Calculated properties

interstitial Cu near the interface of HfO2/SiO2 on Si(001) (model 2), 2.4 Å into the amorphous SiO2 from interface 3, the second interface of SiO2 with HfO2, bonded to 2 O at charge +1 by HSE06 (remark: one site in one model; shallow levels aren't counted) -> stable charge q for E_V ≤ E_F ≤ E_C of Si 1 e
ordered Hf0.5Zr0.5O2 in Pc, Ta(Hf)–Al(Zr) center, polar orthorhombic phase, Hf and Zr in alternate (001) planes, charge 0, atom: Ta with 7 O at 1.93 to 2.25 Å, part of the defect by PBEsol ΔSCF on r²SCAN geometries (remark: such values missed their lab check, which had only other elements; the frozen core may make Ta's shifts 10 to 20% too large) -> Ta 4f core-level binding energy shift relative to substitutional Ta on the Hf site in charge state +1 -0.32 eV
(CH3)3CNH2* → CH3C(CH2)(CH3)NH2* + H* on Cp-precovered Rh(111) (1.9 Cp/nm²), surface cell area 1.57 nm² by harmonic transition-state theory on rev-vdW-DF2 (remark: this method missed its lab check on clean surfaces' barriers; may be too fast, as any rise to the separated fragments isn't counted) -> log10 k_fwd (s⁻¹) at 200 °C 5.3, log10 k_fwd (s⁻¹) at 300 °C 6.5, log10 k_fwd (s⁻¹) at 400 °C 7.4
N vacancy with 2 H atoms added near the interface between Si3N4 and Si(001), 2.1 Å from interface 1 on the amorphous Si3N4 side by r2SCAN (remark: one site in one model; one charge is only metastable; the passivant doesn't stay bonded at the defect; the defect moves or rebonds away from this site; the same calculation in HSE06 missed its lab check) -> E_t − E_v (+3/+2), Si 1.03 eV
Zr in P63/mmc, Ag on Zr's site at the prismatic ⟨a⟩ edge dislocation, Burgers vector 1/3⟨11-20⟩, line along [0001], glide plane (1-100), one defect per 10.2 Å of line by r²SCAN on PBEsol geometries (remark: this method missed its lab check in other metals) -> binding energy to the dislocation (positive = attractive) 0.63 eV
cubic Sc2O3, vacancy-mediated calcium diffusion on the scandium sublattice, path: the lowest for long-range travel, charge -4 by r2SCAN (remark: the pair may not be bound; a rival form or path lies close; not checked against measurements) -> activation energy for migration under hydrostatic strain, volume change -1.5% 2.478 eV, activation energy for migration under hydrostatic strain, volume change +1.5% 2.454 eV, migration energy at -2% biaxial strain in the (001) plane for the most favorable orientation 2.345 eV, migration energy at +2% biaxial strain in the (001) plane for the most favorable orientation 2.264 eV, migration energy at -1% strain under uniaxial stress along [110], most favorable orientation 2.425 eV, migration energy at +1% strain under uniaxial stress along [110], most favorable orientation 2.466 eV
OH-terminated amorphous HfO2 (6.7 OH nm⁻²), O atom (in C4H10O3P; bonded to P, and to Hf of the surface) of reacted BuPO3H2 (split into C4H10O3P (on Hf) and H (on O)), surface concentration Γ = 0.42 nm⁻² by HSE06 ΔSCF on r²SCAN+rVV10 geometries (remark: its lab check passed, but had no case like this; one small patch, and a learned potential made the glass; other products may be lower) -> binding energy E_b of the oxygen 1s level with respect to the vacuum level of the surface without adsorbates (calibrated to one measured line) 535.74 eV, XPS chemical shift of O 1s from the substrate component 1.39 eV
aqueous cleavage of the Si-O bond of Si-OH at a corner of the cube Si8O12, whose other corners bear H (a cluster model of SiO2) by HF2⁻, 3 additional explicit H₂O, etchant at 1 mol L⁻¹, associative reaction path by ωB97M-V/C-PCM//B3LYP-D4 (remark: this method missed its lab check; the change with temperature is unreliable) -> log10 k (Eyring, per bond, k in s⁻¹, 80 °C, 1 M etchant) 1.3
AuAl2 in Fm-3m, interstitial He, most stable site, He next to 8 Al and 6 Au by r2SCAN (remark: rough, from a coarse k-mesh) -> trace of the relaxation volume tensor 3.3 Å3
the reaction Cu(Cp)* → Cu(cyclo[CCHCHCHCH])* + H* on Cu(111) by harmonic transition-state theory on r²SCAN+rVV10//rev-vdW-DF2 (remark: the same calculation in rev-vdW-DF2 missed its lab check on barriers) -> log10 k_fwd (s⁻¹) at 200 °C -1.3, log10 k_fwd (s⁻¹) at 300 °C 1.2, log10 k_fwd (s⁻¹) at 400 °C 3.0
elementary step CH3C(CH3)NCCH3* → CH3C(CH2)NCCH3* + H* on the Al/Cu-terminated θ-CuAl2(101) surface by rev-vdW-DF2 -> transition-state C–H bond length for the bond being broken 1.62 Å, abs(ν_imag) at the TS, rigid slab 791 cm⁻¹, net Bader charge on the adsorbate in the activated complex -1.22 e, ΔZPE‡ (forward) -0.18 eV
m-ZrO2, F(i)–N(O) center, charge -1, spin 1/2, on the O site with 3 Zr at a mean 2.09 Å, about C1 symmetry, nucleus: Zr with 6 O at 2.08 to 2.32 Å, 1 N at 2.12 Å and 1 F at 2.28 Å, 2.12 Å from the atom with the most spin by r²SCAN on HSE06 geometries (remark: this charge is never the stable one; the isotropic part lacks core polarization; in a test radical the isotropic part was over 25% off the all-electron value) -> axial hyperfine parameter b of ⁹¹Zr (defined by A∥ = a + 2b) -2.87 MHz
α-quartz SiO2, Sn(Si)–S(O) center, N↑ − N↓ equivalent to 0 μB at q = +2 and 1 μB at q = +1, higher-lying local minimum at q = +1 by DD-r²SCAN (remark: it has rearranged away from the named sites; one charge is never the lowest (negative U); one vibration describes it poorly; such barriers missed their lab check, and real ones can be far lower) -> classical hole capture barrier at charge +1 from the configuration coordinate diagram 1.18 eV, Marcus hole-capture barrier, q = +1 0.27 eV
gaseous VPhCl3, name: trichloro(phenyl)vanadium by G0W0@ωB97X-D3(BJ)//ωB97X-D3(BJ) (remark: not checked against measurements) -> IE of occupied level 7, numbered from the top with degenerate levels merged 12.4 eV, IE of occupied level 8, numbered from the top with degenerate levels merged 12.6 eV, IE of occupied level 9, numbered from the top with degenerate levels merged 12.7 eV, IE of occupied level 10, numbered from the top with degenerate levels merged 12.9 eV, IE of occupied level 11, numbered from the top with degenerate levels merged 13.0 eV, IE of occupied level 12, numbered from the top with degenerate levels merged 13.2 eV
Ti-alloyed polar Pca2₁ Hf0.5Zr0.5O2 with Ti on 12.5% of cation sites, film orientation (111), biaxial strain +2%, one Hf14Zr14Ti4O64 SQS, switching path: uniform, via tetragonal by r²SCAN+rVV10 -> transition-state volume per cation 33.62 Å3, calculated band gap E_g (at the transition state) 3.47 eV
cubic zinc-blende AlN with 4.17% of the cations substituted by Sr and 4.17% by Si, fully relaxed, single Al44Sr2Si2N48 SQS by r2SCAN (remark: not checked against measurements) -> unit-cell dimension a 4.409 Å
cubic Ni3Si in Pm-3m, vanadium interstitial migration by r2SCAN (remark: not checked against measurements) -> migration energy in the (010) plane 0.97 eV, upper bound on the barrier to 3D long-range migration, E_m 1.15 eV, formation energy of the highest transition state for V migration, referenced to bulk V 4.92 eV
molybdenum on the aluminum site near the interface of a-Al2O3 on a-InGaZnO4, at a depth of 0.6 Å in amorphous Al2O3 from interface 2, 4-fold coordinated by O by r2SCAN (remark: one site in one model; shallow levels aren't counted; includes a wider rearrangement of the stack) -> equilibrium charge state over the entire bandgap of amorphous InGaZnO4 3 e
the reaction Hf(NH3)F2* → Hf(NH2)F2* + H* on Hf/N-terminated HfN(100) by rev-vdW-DF2 (remark: this method missed its lab check; the barrier may be too low, as DFT didn't follow the whole path) -> barrier height from the adsorbed reactant to the transition state 0.58 eV
aqueous Ge–Ge hydrolysis of the germanium model cluster GeH2(GeH3)–GeH3, in neat water with 4 additional explicit waters, direct route without adduct formation by B3LYP-D4/C-PCM (remark: this method missed its lab check; ωB97M-V's barriers for Ge and SiGe are far above those from measured etch rates) -> Gibbs free energy increase at 25 °C between the two points that define the ωB97M-V barrier 179.8 kJ/mol
Ti(C6H6)2(ads) → Ti(C6H6)(ads) + C6H6(ads) on Si-terminated TiSi2(111) (C54 phase) precovered with 13.2×10¹⁴ H atoms/cm², surface cell area 1.82 nm² by harmonic transition-state theory on rev-vdW-DF2 (remark: this method missed its lab check on clean surfaces' barriers; the layer has a lower arrangement that the search missed; the surface itself rearranges; counts from the reactant's rearranged layer; the search may have missed a lower arrangement of the layer; may include a further rebuilding of the surface; any barrier to entering the layer is left out; DFT didn't follow the whole path; the saddle is mainly another motion than the bond's breaking; may be too fast, as any rise to the separated fragments isn't counted) -> log10(reaction probability per collision from the gas) at 300 °C, site blocking by the layer ignored -5.0
the reaction SiBr2Cl2* → SiBr2Cl* + Cl* on Si-terminated HfSi(210) (axes b < c < a) by rev-vdW-DF2 (remark: not checked against measurements) -> reaction energy at infinite separation of the adsorbed species -2.34 eV
hydroxylated hexagonal La2O3(0001) at a coverage of 10.0 OH per nm², band of the antisymmetric La-O stretch of OH bonded to three La (mixed with the bend of OH bonded to three La; 2 modes per cell) at the reacting site after the step O-H* + MoO2Cl2 → O-MoO2Cl* + HCl, cell area 1.2 nm² by r²SCAN+rVV10 (remark: one of several forms of this termination; the product may have lower forms) -> d_avg of the bonds involved in the stretching mode 2.468 Å, axial component of the bond's Cartesian interatomic force constant 2.8 eV/Å²
4H-SiC in P63mc, Si(C)–B(C) center, 4H polytype, charge 0, spin 1/2, on the quasi-cubic site of C and the quasi-cubic site of C, about C1 symmetry, nucleus: Si with 2 C at 1.85 Å, 1 B at 1.92 Å and 1 Si at 2.19 Å, 1.92 Å from the atom with the most spin by PBEsol on HSE06 geometries -> atomic spin population (Voronoi partitioning) 0.104 electrons
N on O's site near the interface of amorphous SiO2 on amorphous InGaZnO4, 0.3 Å into the amorphous SiO2 from interface 1, at a site bonded to 1 In + 1 Si + 1 Zn by r2SCAN (remark: one site in one model; a metastable level in HSE06; includes a wider rearrangement of the stack; the same calculation in HSE06 missed its lab check) -> thermodynamic transition level ε(+1/0) relative to the valence band maximum of amorphous InGaZnO4 1.02 eV
hexagonal Ti5Si3 in P63/mcm, carbon interstitial migration, at the highest-energy transition state for diffusion along [001], C coordinated by 3 Ti by r2SCAN -> Bader charge on C -1.62 e, C Bader volume 15.4 Å3
heavily doped GaSb (F-43m) with 3.12% substitution of Ga by Ca ([Ca] = 5.5×10²⁰ cm⁻³), neutral-dopant supercell, cell held at the pristine r2SCAN+rVV10 lattice, point symmetry 3m at the site, spin-orbit coupling omitted by LAK on r²SCAN geometries (remark: not checked against measurements; another form is close in energy, and other methods may prefer it) -> hole–dopant scattering potential (rms matrix element × cell volume) for states 0.52 Å⁻¹ apart and 0.30 eV from the band edge 94 eV Å³
amorphous Al2O3 surface at a coverage of 7.2 F atoms per nm², surface Al atom (bonded to 2 F and O, and to Cl of the adsorbate; 0.2 Å above the adsorbate-free surface's top heavy atom) beside reacted SiHCl3 (split into Cl2HSi (on O) and Cl (on Al)), surface concentration Γ = 0.90 nm⁻² by HSE06 ΔSCF on r²SCAN+rVV10 geometries (remark: its lab check passed, but had no case like this; one small patch, and a learned potential made the glass; the surface is metastable, as it has a lower form; its calibration, in a metal, may not carry over; other products may be lower) -> binding energy E_b of the aluminum 2p3/2 level with respect to the vacuum level of the surface without adsorbates (calibrated to one measured line) 80.84 eV
aqueous cleavage of the Ti-N bond of Ti(OOH)(OH)2-NHTi(OH)3 (a cluster model of titanium nitride in peroxide) by HF with H3O⁺, microsolvated by 3 additional H2O, c(preassociated etchant) = 1 mol/L, entering ligand first adds to the metal center by r²SCAN-D4/SMD//B3LYP-D4 (remark: this method missed its lab check; the change with temperature is unreliable; the metal has fewer neighbors than in many solids, so may react far more easily than its film; the metal may hold too few waters; ωB97M-V's barriers on metals are below measured ones; forms with a further bridge, which can be much lower, were left out) -> log10 of the Eyring rate constant per bond (s⁻¹) at 80 °C and 1 M preassociated etchant 8.2
an N vacancy near the interface of SiO2 on Si3N4 (model 2), 1.2 Å into the amorphous Si3N4 from interface 2, at a site bonded to 3 Si by HISS (remark: one site in one model; a metastable level in HSE06; the same calculation in HSE06 missed its lab check) -> thermodynamic transition level ε(0/-1) relative to the valence band maximum of amorphous Si3N4 1.90 eV
amorphous In-Ga-Zn oxide (In:Ga:Zn = 10:1:1), O atom (bonded to 2 In and 1 Ga; 2.98 Å from the defect) at an O vacancy (charge 0; the missing O was bonded to 3 In and 1 Ga; nearest metals Ga at 1.7 Å, In at 1.9 Å, In at 2.4 Å, In at 2.9 Å and In at 3.5 Å) by LAK on r²SCAN geometries (remark: such values missed their lab check; a learned potential made the glass; the sign means little, as η is near 1) -> ¹⁷O quadrupole coupling constant (C_Q) -2.71 MHz
RuTi in Pm-3m, Sc migration by the vacancy mechanism, starting from Sc on Ru's site and a vacancy of Ru, whose lowest pair has Sc moved to Ti's site by optB86b-vdW on r²SCAN geometries (remark: not checked against measurements; a structure wasn't relaxed in its final electronic state; an upper bound; activation energies built on it missed their lab check) -> migration barrier in all three dimensions 4.25 eV, highest transition-state energy among the impurity hops, referenced to the ground-state impurity–vacancy complex 2.71 eV